Lu2NbPO8 [P-42m] / r2SCAN+D3(BJ) / volume 11.0 Å³/atom
CoAuP [P4/nmm] / WC / volume 13.8 Å³/atom
Zr2TiN [Immm] / mBEEF / volume 16.7 Å³/atom
BaGa4Si3 [P4/mmm] / AM05 / formation energy -0.16 eV/atom
Cs2HgClBr3 [Immm] / r2SCAN+rVV10+SOC / formation energy -1.65 eV/atom
Ca4S3Se [P4/mmm], at 1 GPa / r2SCAN+SOC / volume 23.5 Å³/atom
Zr2PdSb3 [P-4m2], biaxially strained by +3% in the (001) plane / HSE06 / computed band gap 0.00 eV
Nb4B2SnP [P-6m2] / PBEsol / volume 15.0 Å³/atom
K2ScSbS4 [P2/m] / PBEsol / bulk modulus 48 GPa
Ag3Al [Cmmm], in the Zn3Al lattice / r2SCAN+SOC (remark: doubtful) / mean Fermi velocity 10.55 10⁵ m/s
YTeBr [Pmmn] / HSE06+D3 (remark: without LO-TO splitting) / highest zone-center phonon frequency 200 cm-1
Y4BNS2 [P2/m] / LDA / density of states within about 0.2 eV of the Fermi level 0.214 states/eV per atom
ordered Al1.5Ga0.5CO [Fmm2], +0.8% uniaxial strain parallel to [010] / LDA / energy relative to the unstrained cell 0.510 meV/atom / uniaxial stress, positive in tension 1.833 GPa
CsRbCaThSe4 [P2/m] / PET-MAD-S 1.6+D3(BJ) (machine-learned potential) / formation energy -2.00 eV/atom
CuBC4N4 [P-43m], biaxially strained by -2.4% in the (111) plane / LDA / volume 14.8 Å³/atom
NbGeAs [I4mm] / HSE06 / formation energy -0.44 eV/atom
AgTi5 [P-6m2] / HSE06 / computed band gap 0.00 eV
ordered Sn0.5Si0.5O2 [I-4], -3.6% uniaxial strain parallel to [100] / PBEsol / energy relative to the unstrained cell 2.670 meV/atom / uniaxial stress, positive in tension -1.178 GPa
MgTaN2 [R-3m] / PBEsol / elastic Debye temperature 625.3 K
Cs5AgBr4 [I4/mmm] / r2SCAN+D4 (remark: without LO-TO splitting) / highest zone-center phonon frequency 92 cm-1
Ta2Ti5 [I4/mmm] / PET-OMAD-S (machine-learned potential) / formation energy 0.07 eV/atom
ordered K0.5Li0.5BeSb [P-3m1] / r2SCAN / density 3.848 g/cm³ / mean distance to the nearest neighbour 2.703 Å / lattice constant a 4.199 Å / lattice constant c 8.695 Å / mean distance from the Sb site to its 3 nearest neighbours 2.494 Å
wurtzite BP [P63mc], +2.25% biaxial strain in the (11-20) plane / HSE06 / computed band gap 1.70 eV; vs expt.: unstrained BP (zinc blende, F-43m): band gap = 2.0 eV
ScSbO4 [Cmmm] / LMBJ / mean electron effective mass 0.45 m_e
ordered Sc0.5In0.5N [R-3m], under 2 GPa / PBEsol / lattice constant a 3.236 Å / lattice constant c 15.48 Å / density 6.663 g/cm³ / mean distance to the nearest neighbour 2.252 Å / shortest distance from N to its first shell of neighbours 2.234 Å / longest distance from N to its first shell of neighbours 2.309 Å
τ-MnAl [P4/mmm], -2.4% biaxial strain in the (110) plane, other dimensions held / SCAN / density of states within about 0.2 eV of the Fermi level 0.475 states/eV per atom / mean Fermi velocity 5.424 10⁵ m/s / spin polarisation near the Fermi level -44.82 % / largest spin moment on one atom 2.621 μB / energy relative to the unstrained cell 11.81 meV/atom / mean in-plane stress, positive in tension -7.091 GPa; vs expt.: unstrained MnAl (τ, P4/mmm): ordered moment = 1.94 μB (for Mn)
SrGaAlS4 [P4/nbm] / BLYP / hole mass (harmonic mean over directions) 1.001 m_e
Mg2SeCl2 [P-3m1] / HSE06+BSE / refractive index at 589 nm with excitons 2.145
KCO3 [R-3c] / PBEsol / bulk modulus 17 GPa
KAlSi [P63/mmc] / PET-OMat-S+D3(BJ) (machine-learned potential) / formation energy -0.01 eV/atom
LaYO3 [P-6m2] / PBEsol / volume 20.2 Å³/atom
RuCu2Ag [F-43m] / HSE06 / volume 14.5 Å³/atom